Calculated properties

1. monoclinic ZrO2 (space group P2_1/c), Sr at the Zr position complexed with the H interstitial, q = -1: r²SCAN (remark: such values missed their lab check) initial-state O 1s binding-energy shift from the perfect crystal (one atom 1.0 Å from the defect's centre) 0.70 eV, initial-state O 1s binding-energy shift from the perfect crystal (one atom 2.1 Å from the defect's centre) -0.79 eV, initial-state O 1s binding-energy shift from the perfect crystal (one atom 2.4 Å from the defect's centre) -0.60 eV, initial-state O 1s binding-energy shift from the perfect crystal (one atom 2.5 Å from the defect's centre) -0.45 eV, initial-state O 1s binding-energy shift from the perfect crystal (one atom 2.8 Å from the defect's centre) -0.13 eV, initial-state O 1s binding-energy shift from the perfect crystal (one atom 3.1 Å from the defect's centre) -0.04 eV
2. monoclinic HfO2 (space group P2_1/c), F at the O position complexed with La at the Hf position, O site (3 × Hf, 2.04–2.14 Å), q = 0: r²SCAN (remark: such values missed their lab check) initial-state O 1s binding-energy shift from the perfect crystal (one atom 3.3 Å from the defect's centre) -0.25 eV, initial-state O 1s binding-energy shift from the perfect crystal (one atom 3.4 Å from the defect's centre) -0.17 eV, initial-state O 1s binding-energy shift from the perfect crystal (one atom 3.6 Å from the defect's centre) 0.07 eV, initial-state O 1s binding-energy shift from the perfect crystal (mean over 2 atoms 3.7 Å from the defect's centre) 0.01 eV, initial-state O 1s binding-energy shift from the perfect crystal (one atom 3.8 Å from the defect's centre) 0.09 eV, initial-state O 1s binding-energy shift from the perfect crystal (one atom 4.6 Å from the defect's centre) 0.21 eV
3. bromellite (BeO), B at the Be position complexed with Li at the Be position, q = 0: r²SCAN (remark: such values missed their lab check) initial-state O 1s binding-energy shift from the perfect crystal (one atom 1.0 Å from the defect's centre) 0.34 eV, initial-state O 1s binding-energy shift from the perfect crystal (mean over 2 atoms 2.0 Å from the defect's centre) 1.02 eV, initial-state O 1s binding-energy shift from the perfect crystal (one atom 2.3 Å from the defect's centre, the lower in value of 2 sorts there) -1.02 eV, initial-state O 1s binding-energy shift from the perfect crystal (one atom 2.3 Å from the defect's centre, the higher in value of 2 sorts there) -0.93 eV, initial-state O 1s binding-energy shift from the perfect crystal (one atom 2.8 Å from the defect's centre) 1.04 eV, initial-state O 1s binding-energy shift from the perfect crystal (one atom 3.0 Å from the defect's centre, the lower in value of 2 sorts there) -1.09 eV
4. hafnon (HfSiO4), B at the Si position complexed with F at the O position, q = 0: r²SCAN (remark: such values missed their lab check) initial-state O 1s binding-energy shift from the perfect crystal (one atom 3.8 Å from the defect's centre, the higher in value of 2 sorts there) 0.16 eV, initial-state O 1s binding-energy shift from the perfect crystal (one atom 4.0 Å from the defect's centre) -0.05 eV, initial-state O 1s binding-energy shift from the perfect crystal (one atom 5.0 Å from the defect's centre) 0.10 eV
5. cubic Y2O3, Ge at the Y position complexed with Si at the Y position, Y site (6 × O, 2.25–2.33 Å), q = +2: r²SCAN (remark: such values missed their lab check) initial-state O 1s binding-energy shift from the perfect crystal (one atom 1.4 Å from the defect's centre) 0.80 eV, initial-state O 1s binding-energy shift from the perfect crystal (one atom 1.5 Å from the defect's centre) 1.03 eV, initial-state O 1s binding-energy shift from the perfect crystal (one atom 2.4 Å from the defect's centre) 1.00 eV, initial-state O 1s binding-energy shift from the perfect crystal (one atom 2.5 Å from the defect's centre) 1.04 eV, initial-state O 1s binding-energy shift from the perfect crystal (mean over 2 atoms 2.7 Å from the defect's centre) 1.48 eV, initial-state O 1s binding-energy shift from the perfect crystal (one atom 3.4 Å from the defect's centre) -0.02 eV
6. α-Al2O3 (space group R-3c), Hf at the Al position complexed with a native O interstitial, q = +1: r²SCAN (remark: such values missed their lab check) initial-state O 1s binding-energy shift from the perfect crystal (one atom 3.8 Å from the defect's centre) 0.63 eV
7. ordered Hf0.5Zr0.5O2 (space group Pc), N at the O position complexed with Sc at the Hf position, +2 charge state, polar o-phase, Hf and Zr ordered on alternate (001) planes, O site with O–Hf = 2.04–2.13 Å (×2) and O–Zr = 2.17 Å (×1): r²SCAN (remark: such values missed their lab check) initial-state O 1s binding-energy shift from the perfect crystal (one atom 3.2 Å from the defect's centre, the higher in value of 2 sorts there) 0.40 eV, initial-state O 1s binding-energy shift from the perfect crystal (one atom 3.3 Å from the defect's centre) 0.16 eV, initial-state O 1s binding-energy shift from the perfect crystal (one atom 3.4 Å from the defect's centre) 0.34 eV, initial-state O 1s binding-energy shift from the perfect crystal (one atom 3.5 Å from the defect's centre, the lower in value of 2 sorts there) 0.26 eV, initial-state O 1s binding-energy shift from the perfect crystal (one atom 3.5 Å from the defect's centre, the higher in value of 2 sorts there) 0.50 eV, initial-state O 1s binding-energy shift from the perfect crystal (one atom 4.8 Å from the defect's centre) 0.47 eV
8. MgO, Sc at the Mg position complexed with the H interstitial, q = 0: r²SCAN (remark: such values missed their lab check) initial-state O 1s binding-energy shift from the perfect crystal (mean over 3 atoms 1.9 Å from the defect's centre) -0.15 eV, initial-state O 1s binding-energy shift from the perfect crystal (mean over 3 atoms 2.8 Å from the defect's centre) 0.27 eV, initial-state O 1s binding-energy shift from the perfect crystal (one atom 2.9 Å from the defect's centre) -0.48 eV
9. rhombohedral LaAlO3 (space group R-3c), Ni at the Al position, q = +1: r²SCAN (remark: such values missed their lab check) initial-state O 1s binding-energy shift from the perfect crystal (mean over 6 atoms 1.9 Å from the defect's centre) 0.88 eV
10. α-quartz GeO2 (space group P3121), Hf on Ge's site next to P on Ge's site, charge +1: r²SCAN (remark: such values missed their lab check) initial-state O 1s binding-energy shift from the perfect crystal (one atom 2.9 Å from the defect's centre, the higher in value of 2 sorts there) 1.47 eV, initial-state O 1s binding-energy shift from the perfect crystal (one atom 3.2 Å from the defect's centre) 0.04 eV, initial-state Ge 2p binding-energy shift from the perfect crystal (one atom 3.4 Å from the defect's centre) 1.06 eV, initial-state Ge 2p binding-energy shift from the perfect crystal (one atom 3.8 Å from the defect's centre, the lower in value of 2 sorts there) 0.37 eV, initial-state Ge 2p binding-energy shift from the perfect crystal (one atom 3.8 Å from the defect's centre, the higher in value of 2 sorts there) 0.93 eV, initial-state Ge 2p binding-energy shift from the perfect crystal (one atom 4.1 Å from the defect's centre) 0.34 eV